Computed values

O vacancy near the interface of a-Al2O3 on In2O3(001) in the bixbyite (Ia-3) structure, site in the amorphous Al2O3 film, 4.0 Å off interface 1, CN = 3 (Al) | HSE (remark: one site in one model; one charge is only metastable; includes a wider rearrangement of the stack; not converged with the cell's size; a lower structure may be missing; this method missed its lab check) | transition level above valence band of bixbyite In2O3 (+2/+1): 4.23 eV | transition level below conduction band of bixbyite In2O3 (+2/+1): -1.63 eV | transition level above valence band of amorphous Al2O3 (+2/+1): 4.24 eV | transition level below conduction band of amorphous Al2O3 (+2/+1): 1.19 eV | transition level above valence band of bixbyite In2O3 (+2/0): 3.65 eV | transition level below conduction band of bixbyite In2O3 (+2/0): -1.04 eV